Simulation summary

Task: estimate the r2SCAN on r2SCAN+rVV10 geometries result for a C atom (in C4H10AlO; bonded to 3 H and C; 2.8 Å above the adsorbate-free surface's top heavy atom) of reacted AlMe2(OiPr) (split into C4H10AlO (on Mo) and CH3 (on Mo)) on bare Mo(110) (coverage 0.89 per nm²) (remark: other products may be lower).
Answer: Bader charge of C (ground state) -0.09 e, Bader charge of C (with the core hole, counting its charge) -1.16 e and adsorbate's gain of Bader electrons with the core hole (which overstates the charge transfer) 0.52

Q: What does r2SCAN on r2SCAN+rVV10 geometries give for a C atom (in C2H5Ga; bonded to 2 H, C and Ga) of the adsorbed product of the step O-H* + O-GaEt2* → (O)2GaEt* + C2H6 (earlier: GaEt3 binds at O-H and loses Et as C2H6) on amorphous SiO2 with 4.1 OH per nm² (coverage 0.69 per nm²) (remark: one small patch, and a learned potential made the glass; the surface is metastable, as it has a lower form; the product may have lower forms)?
A: The Bader charge of C (ground state) is -0.37 e, the Bader charge of C (with the core hole, counting its charge) is -1.18 e and the adsorbate's gain of Bader electrons with the core hole (which overstates the charge transfer) is 0.21.